Computed values

* Co2LiMn3O8 in Cm: PBE+U ΔEf -1.83 eV/atom
* Cu2O3Si in Cmc21: PBEsol (remark: doubtful: it includes the strain energy of another functional's geometry) ΔEf -1.50 eV/atom
* Mg3W2 in Fmmm: PET-OMAD-S (machine-learned potential) ΔEf 0.45 eV/atom
* HfTiNb2Si4 in Pmmm: r2SCAN ΔEf -0.39 eV/atom
* Fe2PSb3Zr3 in P63/mcm: PBE ΔEf -0.45 eV/atom
* FeB4 in Pnnm: PBEsol ΔEf -0.21 eV/atom
* Nb2O5 in I4/mmm: MACE-MPA-0 (machine-learned potential) ΔEf -2.60 eV/atom [expt.: Nb2O5 (phase not stated): formation enthalpy -1903.3 kJ/mol]
* Au3Ni3Sn2 in Amm2: WC (remark: doubtful: it includes the strain energy of another functional's geometry) ΔEf -0.01 eV/atom